DFT results

r2SCAN meta-GGA predicts that rhenium replacing titanium (Re_Ti) in N1 Ti1 [Fm-3m] has a Bader charge of Re of 1.33 e, a magnetic moment of Re of 0 μB, a relaxation volume of 0.6 Å³ and a shortest Re-N distance of 2.15 Å.
r2SCAN+rVV10 gives OH-covered am-Al2O3 in a rearranged geometry, with 0.9 × 10¹⁴ OH/cm² replaced by Cl (1.11 nm² cell) (remark: a rebuilt layer, which a real surface needn't reach; one patch of a glass that a learned potential made) a number of broken back bonds in the cell of 1.
PW6B95-D3(BJ)//ωB97X-D3(BJ) gives the gas-phase protolysis SiHI2CH3 + HI → SiHI3 + CH4 a reaction enthalpy at 298 K of -71.0 kJ/mol.
r2SCAN ΔSCF predicts that a Zn atom (with a share of the trapped electrons; neighbours O at 1.92, 1.96 and 2.11 Å; nearest metal Ga at 2.42 Å; 2.41 Å from the defect) at interstitial H (charge -1; as a hydroxyl; nearest metals Zn at 2.4 Å, Zn at 2.5 Å, Ga at 2.6 Å, Ga at 2.7 Å and Zn at 2.7 Å) in a-GaZnO (Ga:Zn = 1:1) (remark: not checked against measurements; a learned potential made the glass; metals trap two of the electrons; includes a lasting rearrangement of the glass; without the cell's charged background, about 0.2 eV higher per unit of positive charge) has a core-level Zn 2p binding-energy shift (relative to its element's mean in the defect-free film) of -0.39 eV.
TASK on r2SCAN geometries predicts that SrTiO3 in the cubic Pm-3m structure with 4.17% of the O atoms replaced by F (2.1×10²¹ cm⁻³) (periodic array of neutral dopants, at the undoped r2SCAN lattice, no spin-orbit coupling) (remark: not checked against measurements; forms that distort the whole host were lower) has a dopant scattering potential for electrons (rms matrix element times cell volume, between states 0.80 Å⁻¹ apart and 0.09 eV from the band edge) of 9 eV Å³.
r2SCAN ΔSCF on r2SCAN+rVV10 geometries gives a Si atom (bonded to 4 O) of intact adsorbed Si(OMe)4 on clean Cu(111) (coverage 1.14 per nm²) (remark: its lab check passed, but had no case like this; the hole is probably overscreened in this small cell) a core-level Si 2p3/2 binding energy (from the Fermi level, calibrated to one measured line) of 103.02 eV.
r2SCAN ΔSCF on r2SCAN+rVV10 geometries gives an O atom (bonded to H and O, and to Hf of the surface) of intact adsorbed H2O2 on hydroxyl-covered monoclinic HfO2(001) with a bridging OH density of 7.6 × 10¹⁴ cm⁻² (coverage 0.95 per nm²) (remark: not checked against measurements) an initial-state part of the O 1s shift (relative to O bonded to H and O in gaseous H2O2) of 1.49 eV.
TASK gives an O vacancy with added Cl near the interface of Al2O3 on cation-terminated In0.5Ga0.5As(001) (0.1 Å into the In0.5Ga0.5As from interface 1, the upper cation-terminated (001) face of In0.5Ga0.5As against Al2O3) (remark: one site in one model; shallow levels aren't counted; includes a wider rearrangement of the stack; its depth differs with its charge) a stable charge with the Fermi level at the VBM of In0.5Ga0.5As of 1 e and a stable charge with the Fermi level at the CBM of In0.5Ga0.5As of -1 e.